Calculated properties

Crystal  Symmetry  System  Method  Static dielectric constant
ordered BaMg<sub>0.5</sub>Cd<sub>0.5</sub>ZnSe<sub>3</sub>  C2/m, monoclinic  (010) in-plane biaxial strain of +0.8%  DFT-r2SCAN  16